zinc(II) sulfide, film, in (10-10) orientation,, about 10 Å thick, with Te for the outermost S; LDA; ionization potential (IP): 4.7 eV